{"compound": "Zn3Al2SiO8", "space_group": "#12", "method": "r²SCAN", "net magnetization [μB per atom]": 0.00}